compound, symmetry, method, nearest neighbours (S–S) [Å], nearest neighbours (Li–S) [Å], nearest neighbours (K–S) [Å]
KLiS5, P-1, r2SCAN+rVV10, 1.98, 2.48, 3.21